Simulation summary

1. AgHfTeO6 [C2/c]: r2SCAN ΔEf -1.67 eV/atom
2. Ca₄TaN₄ [P1̄, triclinic]: r2SCAN mean Ca Bader volume 13.8 Å^3, mean Ta Bader volume 13.0 Å^3, mean N Bader volume 19.0 Å^3